Ti3P-type Ta3Si: calculated and measured properties

### Lattice constant a
| source | value | notes |
|---|---|---|
| r²SCAN | 10.17 Å | calculated |
| expt. | 10.19 Å | Ti3P type |
| expt. | 10.193 Å | PTi3 type |

### Lattice constant c
| source | value | notes |
|---|---|---|
| r²SCAN | 5.191 Å | calculated |
| expt. | 5.175 Å | PTi3 type |
| expt. | 5.17 Å | Ti3P type |

### Formation energy
| source | value | notes |
|---|---|---|
| r²SCAN | -0.482 eV/atom | calculated |
| r²SCAN+rVV10 | -0.488 eV/atom | calculated |
| MACE-MPA-0 (machine-learned potential) | -0.452 eV/atom | calculated |
| GGA-PBEsol | -0.469 eV/atom | calculated |
| expt. | -154 kJ/mol, or -0.399 eV/atom | formation enthalpy, 298 K |
| expt. | -37 kcal/mol, or -0.401 eV/atom | formation enthalpy, 298 K |

### Density
| source | value | notes |
|---|---|---|
| r²SCAN | 14.12 g/cm³ | calculated |
| GGA-PBEsol | 14.34 g/cm³ | calculated |
| r²SCAN+rVV10 | 14.23 g/cm³ | calculated |
| expt. | 14.11 g/cm³ | PTi3 type |